Calculated properties

We ran r2SCAN on Zr3Si (Pm-3n) and found that its electronic density of states near the Fermi level (within about 0.4 eV) is 1.149 states/eV per atom. When cubic magnesium titanium oxide MgTi₂O₄ (Fd3̄m, no. 227) is calculated with HSEsol, the electronic density of states near the Fermi level (within about 0.4 eV) is 0.332 states/eV per atom.